{"formula": "α-quartz SiO2", "case": "Na–C complex (Na_i–C_Si), charge 0, spin 1/2, about C1 symmetry, nucleus: Na with 6 O at 2.10 to 2.77 Å, part of the defect, 2.91 Å from the atom with the most spin", "xc": "PBEsol on HSE06 geometries", "remark": "the isotropic part lacks core polarization", "²³Na isotropic hyperfine coupling constant [MHz]": 13.9, "anisotropic ²³Na hyperfine constant b (A∥ = a + 2b) [MHz]": 0.86}